Computed values

rock-salt magnesium oxide, technetium-for-magnesium substitution, charge state +2, S = 3/2, approximately O_h symmetry by DD-PBE0 on HSE06 geometries -> total spin-up minus spin-down population of the Mg atoms 0.01 electrons, total spin-up minus spin-down population of the O atoms 0.57 electrons, total spin-up minus spin-down population of the Tc atoms 2.42 electrons